Calculated properties

At the DFT-PBEsol level, zinc-blende SiGe (F-43m) shows an atomic volume of 21.2 A^3/atom.
According to PET-OMat-S (machine-learned potential), orthorhombic titanium iridium silicide TiIrSi₂ (Pmn2₁, No. 31) has a Hill-averaged shear modulus GH of 34.17 GPa and a modulus of elasticity (Hill average) of 96.22 GPa.